First-principles data

formula & symmetry & functional & result \\
\hline
tetragonal barium zinc aluminum silicide BaZnAlSi$_2$ & I-4m2 & r2SCAN & interband ε2 (0.5 eV) 26; interband ε2 (0.75 eV) 36; interband ε2 (1 eV) 20; interband ε2 (1.25 eV) 19; interband ε2 (1.5 eV) 15; interband ε2 (2 eV) 26 \\
tetragonal Y$_9$Mg$_5$Pt$_4$ intermetallic & P4/mmm & r2SCAN & interband ε2 (3 eV) 9.6; interband ε2 (5 eV) 6.6 \\
tetragonal Ta$_3$Mo intermetallic & P4/nmm & r2SCAN & interband ε2 (3 eV) 18; interband ε2 (5 eV) 16 \\
cubic Sc$_3$GeN & Pm-3m & r2SCAN & interband ε2 (0.5 eV) 2.2; interband ε2 (0.75 eV) 2.3; interband ε2 (1 eV) 20; interband ε2 (1.25 eV) 35; interband ε2 (1.5 eV) 22; interband ε2 (2 eV) 6.5 \\
orthorhombic nickel beryllium boride Ni$_6$Be$_5$B & Cmmm & r2SCAN & interband ε2 (3 eV) 10; interband ε2 (5 eV) 5.6 \\
rhombohedral zirconium aluminum nitride Zr$_6$AlN & R-3 & r2SCAN & interband ε2 (3 eV) 16; interband ε2 (5 eV) 7.7 \\
monoclinic Y$_4$RuAu intermetallic & C2/c & r2SCAN & interband ε2 (3 eV) 12; interband ε2 (5 eV) 6.6 \\
hexagonal MgRh$_6$SiP$_3$ & P-6m2 & r2SCAN & interband ε2 (3 eV) 17; interband ε2 (5 eV) 9.7 \\
tetragonal LaHf$_2$Ir$_2$ intermetallic & I4/mmm & r2SCAN & interband ε2 (3 eV) 12; interband ε2 (5 eV) 11 \\
Ca2Sc2Ge2O & I4/mmm & r2SCAN & interband ε2 (0.5 eV) 9.5; interband ε2 (0.75 eV) 14; interband ε2 (1 eV) 11; interband ε2 (1.25 eV) 11; interband ε2 (1.5 eV) 11; interband ε2 (2 eV) 11 \\
monoclinic strontium iridium phosphide Sr$_2$IrP & P2$_1$/m & r2SCAN+rVV10 & interband ε2 (3 eV) 10; interband ε2 (5 eV) 5.2 \\
orthorhombic Hf$_3$PdPt$_2$Zn$_2$Al & Amm2 & r2SCAN & interband ε2 (0.5 eV) 52; interband ε2 (0.75 eV) 38; interband ε2 (1 eV) 21; interband ε2 (1.25 eV) 16; interband ε2 (1.5 eV) 18; interband ε2 (2 eV) 26 \\
La4BiSbS2 & P2/m & r2SCAN+rVV10 & interband ε2 (3 eV) 8.5; interband ε2 (5 eV) 6.9 \\
orthorhombic Zn$_5$Ga intermetallic & Amm2 & r2SCAN & interband ε2 (3 eV) 12; interband ε2 (5 eV) 1.6 \\
orthorhombic La$_2$Pd$_3$ intermetallic & Cmce & r2SCAN & interband ε2 (3 eV) 16; interband ε2 (5 eV) 8.3 \\
cubic yttrium indium carbide Y$_6$In$_2$C & Fm-3m & r2SCAN & interband ε2 (3 eV) 10; interband ε2 (5 eV) 8.8 \\
cubic Ti$_2$NbIr intermetallic & Fm-3m & r2SCAN & interband ε2 (3 eV) 16; interband ε2 (5 eV) 15 \\
HfPdCu4 & F-43m & r2SCAN & interband ε2 (0.5 eV) 106; interband ε2 (0.75 eV) 63; interband ε2 (1 eV) 38; interband ε2 (1.25 eV) 14; interband ε2 (1.5 eV) 8.3; interband ε2 (2 eV) 28 \\
orthorhombic Ba$_2$Pd$_4$Sn$_3$ intermetallic & Cmce & r2SCAN & interband ε2 (3 eV) 9.1; interband ε2 (5 eV) 6.7 \\
monoclinic hafnium selenide Hf$_2$Se$_3$ & C2/m & r2SCAN & interband ε2 (0.5 eV) 6.1; interband ε2 (0.75 eV) 10; interband ε2 (1 eV) 21; interband ε2 (1.25 eV) 19; interband ε2 (1.5 eV) 10; interband ε2 (2 eV) 4.6 \\
orthorhombic titanium niobium germanide Ti$_3$Nb$_3$Ge$_4$ & Amm2 & r2SCAN & interband ε2 (3 eV) 15; interband ε2 (5 eV) 11 \\
LuFe6Ge6 & P6/mmm & r2SCAN & interband ε2 (0.5 eV) 52; interband ε2 (0.75 eV) 44; interband ε2 (1 eV) 37; interband ε2 (1.25 eV) 28; interband ε2 (1.5 eV) 27; interband ε2 (2 eV) 22 \\
cubic iridium silicide Ir$_7$Si & Fm-3m & r2SCAN & interband ε2 (3 eV) 19; interband ε2 (5 eV) 11 \\
TmCo2Ge2 & I4/mmm & r2SCAN & interband ε2 (0.5 eV) 74; interband ε2 (0.75 eV) 39; interband ε2 (1 eV) 31; interband ε2 (1.25 eV) 28; interband ε2 (1.5 eV) 20; interband ε2 (2 eV) 13 \\